Computed values

r²SCAN+rVV10 gives Sn₃W(PO₄)₆ (space group R3) a density of 4.00 g cm⁻³, an energy above the convex hull of competing phases of 7 meV per atom and an E_coh per atom of 5.47 eV atom⁻¹.
r²SCANh predicts that Mg₂HgSe₃ (space group Cc) has an E_f of -1.1 eV atom⁻¹.